Calculated properties

As2ScB3N6 (space group P3m1), pressure: 8 GPa by PBE+D3(BJ) -> lattice constant a 2.669 angstrom, lattice constant c 19.31 angstrom, density 4.341 g/cm3, mean distance to the closest neighbouring atom 1.741 angstrom, Sc-site bond length averaged over the 3 nearest neighbours 1.979 angstrom